Calculated properties

crystal	space group	case	observed	method	remark	result
LiAg2MoO3F3	R3	-	-	PET-OMat-S (machine-learned potential)	-	lowest optical phonon at the zone centre (negative if imaginary) 66.25 cm⁻¹
Fe3NiS6	R-3	-	-	PBEsol+DMFT	-	largest lasting moment of a d shell in the paramagnet 0.809 μB; largest instantaneous moment of a d shell 1.781 μB; mass enhancement of the quasiparticles 1.730
AgAuCl<sub>4</sub>	C2/m	under uniaxial strain of +3% in the [001] direction	-	HSE06+D3	-	lattice constant a 7.436 Å; lattice constant b 6.853 Å; lattice constant c 7.747 Å; density 4.380 g/cm³; mean distance to the nearest neighbour 2.342 Å; shortest distance from Ag to its first shell of neighbours 2.627 Å
RhPdO<sub>2</sub> delafossite	-	under uniaxial strain of -2.4% in the [0001] direction	-	r2SCAN	-	density of states within about 0.2 eV of the Fermi level 0.145 states/eV per atom; energy relative to the unstrained cell 6.966 meV/atom; uniaxial stress, positive in tension -7.633 GPa
TaNi4Al3	P4/mmm	-	-	PET-OMat-S (machine-learned potential)	-	bulk modulus 169 GPa
Ca<sub>2</sub>Ni<sub>3</sub>CuSiGe	P3m1	-	-	AM05	-	density of states within about 0.2 eV of the Fermi level 0.516 states/eV per atom
MnFe<sub>4</sub>Co<sub>15</sub>	P4/mmm	-	-	MEAM (force field)	without LO-TO splitting	top optical phonon 281 cm⁻¹
Ba4Hf3TiO12	Amm2	-	-	SevenNet-l3i5 (machine-learned potential)	-	lowest optical phonon at the zone centre (negative if imaginary) 56.44 cm⁻¹
Ta<sub>3</sub>W<sub>2</sub>Mo<sub>3</sub>	Imm2	-	-	PET-MAD-S 1.6 (machine-learned potential)	-	shear modulus (Hill average) 85.31 GPa; Young's modulus (Hill average) 221.5 GPa; Poisson's ratio (Hill average) 0.298; longitudinal speed of sound in a polycrystal 4.446 km/s; transverse speed of sound in a polycrystal 2.384 km/s; elastic Debye temperature 310.9 K
MoAu<sub>2</sub>	Cmcm	-	-	PBEsol	-	volume 16.3 Å³ per atom
MgLi<sub>2</sub>SiSe<sub>4</sub>	I-42m	-	-	HSE06	-	calculated smallest direct gap 3.487 eV; hole mass (harmonic mean over directions) 1.160 m_e
C<sub>6</sub>H<sub>28</sub>N<sub>6</sub>S<sub>6</sub>Pb<sub>2</sub>	P-1	-	-	LDA	-	energy of formation -0.44 eV per atom
EuPd<sub>5</sub>	F-43m	-	-	r2SCAN	-	lowest optical phonon at the zone centre (negative if imaginary) 52.56 cm⁻¹
FeSbO<sub>4</sub>	I4<sub>1</sub>md	+2.4% isotropic strain within the (001) plane	-	optB88-vdW	-	calculated smallest direct gap 0.237 eV
HgSe	P3<sub>2</sub>21	under uniaxial strain of +0.8% in the [1-100] direction	unstrained HgSe (zinc blende, F-43m): hole mass 0.78 m_e	r2SCAN	doubtful: two programs disagree under PBEsol	hole mass (harmonic mean over directions) 1.410 m_e
V<sub>3</sub>NbNi<sub>2</sub>	P4/mmm	-	-	PBEsol	without LO-TO splitting	top optical phonon 253 cm⁻¹
CoNi2Ga3	P4/mmm	-	-	LDA	-	calculated band gap 0.00 eV
ThSi2-type BaGe<sub>2</sub>	I4<sub>1</sub>/amd	-	-	TASK	-	density of states within about 0.2 eV of the Fermi level 0.328 states/eV per atom
V4ZnAlC2	P-6m2	-	-	HSE06	-	density of states within about 0.2 eV of the Fermi level 0.418 states/eV per atom
MnNi2Ga3	P4/mmm	-	-	r2SCAN	not the ground state	energy of formation -0.31 eV per atom
CrS	P6<sub>3</sub>/mmc	(0001) biaxial strain, ε<sub>∥</sub> = +2.4%, ε<sub>⊥</sub> = 0	-	MACE-MPA-0 (machine-learned potential)	doubtful: it relaxed to a cell whose proportions differ from the given one's by over 8%	energy relative to the unstrained cell 7.795 meV/atom; mean in-plane stress, positive in tension 3.252 GPa
Cr2NbVO8	P2/m	-	-	MACE-MPA-0 (machine-learned potential)	without LO-TO splitting	top optical phonon 759 cm⁻¹
TaNb<sub>3</sub>O<sub>8</sub>F<sub>4</sub>	Pmm2	-	-	r2SCAN	-	energy of formation -3.15 eV per atom
CoAgInBi	Pmn21	-	-	LDA	-	volume 19.5 Å³ per atom